| Crystal | Space group | Functional | Result |
|---|---|---|---|
| Ti2NiRh5 | Pbam, orthorhombic | r²SCAN | resistivity times mean free path along worst axis 12.0 ×10⁻¹⁶ Ω m² |
| CaCuBN | P4/nmm | r²SCAN | width of hyperbolic range 0.31 eV; mean interband ε2 from 800 to 2500 nm 17 |